ordered Ga₀.₂Al₀.₈As₀.₈P₀.₂ (space group I4̄) | PBE (remark: doubtful: it includes the strain energy of another functional's geometry) | mixing energy relative to GaAl₄As₅ and GaAl₄P₅ in the I4̄ structure -0.619 meV per atom